| Crystal | System | Method | Remark | Average length of the stretching bonds [Å] |
|---|---|---|---|---|
| α-cristobalite SiO2(101) with 4.9 single silanols per nm² | band of the Si-O stretch of OH bonded to Si (mixed with the motion of the slab's own bonds; the higher in wavenumber of 2 such; 2 modes per cell) at the reacting site after the step O-HfCl3* + H2O → O-HfCl2(OH)* + HCl (earlier: HfCl4 binds at O-H and loses Cl as HCl), 1.6 nm² cell | rev-vdW-DF2 | the product may have lower forms | 1.627 |